Computed values

At the DFT (PBEsol) level, O_F (site 1 of 3) in monoclinic ZnInF5 in No. 15 (on 1 of 20 sublattice sites) shows a total magnetic moment per cell of 1 μ_B and a maximum local spin moment of 0.669 μ_B.
At the DFT (r2SCAN) level, Fe_V in orthorhombic TiVO4 in No. 26 (on 1 of 4 sublattice sites) shows a total magnetic moment per cell of 6.976 μ_B and a maximum local spin moment of 3.872 μ_B.
At the WC level, Se_Cl in hexagonal YH2Cl in No. 191 (25% Se substitution) (remark: doubtful) shows a total magnetic moment per cell of 0.440 μ_B and a maximum local spin moment of 0.226 μ_B.
At the DFT (PBEsol) level, Re substituting for Mn in Ca3Mn2O7 in Cmc21 (1 in 8) (remark: not the ground state; doubtful: the moment doesn't fit the electron count, so bands are partly filled on this k-mesh) shows a total magnetic moment per cell of 20.45 μ_B and a maximum local spin moment of 2.581 μ_B.
At the DFT (r2SCAN) level, Cl_S (site 5 of 10) in triclinic AgZn3InS5 in No. 1 (on 1 of 20 sublattice sites) shows a total magnetic moment per cell of 1 μ_B and a maximum local spin moment of 0.245 μ_B.
According to r2SCAN+rVV10, a neutral La interstitial in La2PoH4 in R-3m (49-atom cell) has a total magnetic moment per cell of 1 μ_B and a maximum local spin moment of 0.129 μ_B.
At the PBEsol+SOC level, a neutral Mg vacancy (site 1 of 3) in Mg3Cd3S5Se in Pm (24-atom cell) (remark: doubtful: the moment doesn't fit the electron count, so bands are partly filled on this k-mesh) shows a total magnetic moment per cell of 1.463 μ_B, a maximum local spin moment of 0.292 μ_B and a largest absolute orbital contribution to an atom's magnetic moment of 0.007 μ_B.
At the mBEEF level, Cd_Na in monoclinic Na2ThAg2Se4 in No. 12 (on 1 of 8 sublattice sites) shows a total magnetic moment per cell of 0.977 μ_B and a maximum local spin moment of 0.234 μ_B.
According to r2SCAN+D3(BJ), neutral V_As in orthorhombic In2Ga2P3As in No. 42 (32-atom supercell) has a total magnetic moment per cell of 1 μ_B and a maximum local spin moment of 0.104 μ_B.
At the PBEsol+D3(BJ)-ATM level, neutral V_Pt in orthorhombic SrPtO3 in No. 63 (30-atom supercell) (remark: doubtful: the moment doesn't fit the electron count, so bands are partly filled on this k-mesh) shows a total magnetic moment per cell of 3.333 μ_B and a maximum local spin moment of 0.355 μ_B.
According to DFT (r2SCAN), O substituting for F (next to 1 Bi and 1 Zn) in ZnBi2F8 in C2/m (1 in 32) has a total magnetic moment per cell of 1 μ_B and a maximum local spin moment of 0.846 μ_B.
According to N12, N substituting for O (site 5 of 6) in Sr4Hf3TiO12 in P-1 (1 in 24) has a total magnetic moment per cell of 1 μ_B and a maximum local spin moment of 0.558 μ_B.